Computed values

crystal & symmetry & case & functional & remark & result & lab value \\
\hline
Y$_2$Pt$_3$CuGe$_4$ & C222 & - & HSE06 & - & average DOS within approximately ±0.4 eV of the Fermi level 0.323 states/eV per atom & - \\
Mo3Al2C & P4132 & (001) surface, 6.8 Å film & HSE06 & - & calculated VBM–CBM gap 0.00 eV & bulk Mo3Al2C (β-Mn type, P4332): band gap 0 eV (a metal, no gap) \\
Ac$_3$O$_4$I & P4/mmm & V$_\text{I}^{0}$, 32-atom simulation cell, with respect to the elemental phases & HSE06 & doubtful: it includes the strain energy of another functional's geometry & E$_{form}$ 3.76 eV & - \\
Pd$_8$AuIn$_2$ & Immm & - & PET-OMat-S (machine-learned potential) & - & volume 17.1 Å^3/atom & - \\
HfSi$_2$ (hafnium disilicide) & P6$_2$22 & (0001) face, 11.3 Å slab & PBEsol & - & vacuum work function 3.60 eV & HfSi2 (Cmcm): work function 4.51 eV (298 K) \\
anti-CdI2-type Ti2O & P-3m1 & As substituting for Ti, 1 in 18 & r²SCAN+SOC & - & substitution energy E$_{sub}$ 1.17 eV & - \\
Nb$_2$Cr$_3$C$_2$ & C2/m & - & PBEsol & - & enthalpy of formation -0.26 eV per atom & - \\
(10-10) In$_2$AlAs$_3$ surface & P-3m1 & 6.8 Å slab & HSE06 & doubtful: it includes the strain energy of another functional's geometry & specific surface energy 0.33 J m⁻² & - \\